| Crystal | Space group | Method | Remark | Highest Γ-point phonon frequency [cm-1] |
|---|---|---|---|---|
| GaNbS4 (gallium niobium sulfide) | No. 166 | PET-MAD-S 1.6 (machine-learned potential) | without LO-TO splitting | 385 |
| ordered Hg0.5Cd0.5Se | No. 156 | DFT-PBE | without LO-TO splitting | 176 |